First-principles data

According to transition-state theory with Eckart tunneling on PW6B95-D3(BJ)//ωB97X-D3(BJ), the gas-phase protolysis WCl5 + PH3 → W(PH2)Cl4 + HCl (remark: the same calculation in ωB97M-V missed its lab check on rates; strong spin-orbit coupling is left out) has a log10(k_∞/cm³ molecule⁻¹ s⁻¹) at 100 °C of -23.1, a log10(k_∞/cm³ molecule⁻¹ s⁻¹) at 200 °C of -21.1, a log10(k_∞/cm³ molecule⁻¹ s⁻¹) at 300 °C of -19.7 and a log10(k_∞/cm³ molecule⁻¹ s⁻¹) at 400 °C of -18.7. At the transition-state theory with Eckart tunneling on ωB97M-V//ωB97X-D3(BJ) level, the gas-phase ligand exchange GaH(C2H5)2 + SiH4 → GaH2(C2H5) + SiH3CH2CH3 (remark: not checked against measurements) shows a log10(k_∞/cm³ molecule⁻¹ s⁻¹) at 100 °C of -30.4, a log10(k_∞/cm³ molecule⁻¹ s⁻¹) at 200 °C of -26.9, a log10(k_∞/cm³ molecule⁻¹ s⁻¹) at 300 °C of -24.7 and a log10(k_∞/cm³ molecule⁻¹ s⁻¹) at 400 °C of -23.0.